Simulation summary

At the PET-OMat-S (machine-learned potential) level, ordered YCo₂Si₀.₅Ge₀.₅As [Amm2, no. 38] shows an average volume per atom of 15.5 Å^3/atom.
At the rVV10 level, W3MoSe8 [P-6m2] (+2.4% biaxial strain in the (0001) plane, other dimensions held) (remark: without LO-TO splitting) shows a top zone-centre optical mode of 322 cm-1.
At the PET-OMat-S (machine-learned potential) level, Pb₃GeSe₄ [P4/mmm, no. 123] (on the lattice of Pb3SnSe4) shows a lowest zone-centre optic mode frequency (negative when imaginary) of -124.2 cm-1.
According to r2SCAN+rVV10, ZnMnP [P4/nmm, no. 129] (remark: doubtful: it includes the strain energy of another functional's geometry) has a formation energy from the elements of -0.32 eV/atom.